Task: estimate the HSE06 on r²SCAN geometries result for cleavage through a sheet of interstitial H in the (10-10) plane of GaN in P63mc (wurtzite structure, 6.04 H per nm² or 1 per primitive cell of the plane, neutral cell, cut between atomic planes 1.84 Å apart, with Ga and N outermost on both sides) (remark: not checked against measurements; the guests shear the closed cell, which makes the changes in the works too low).
Answer: change in relaxed cleavage energy per hydrogen atom (energy of segregation from the crystal to the cleaved surface, negative means embrittlement) -3.04 eV, relative shift of the relaxed separation work from the pure-crystal value -82.1 % and energy per unit cross-sectional area to cleave into two relaxed surfaces 0.643 J m⁻²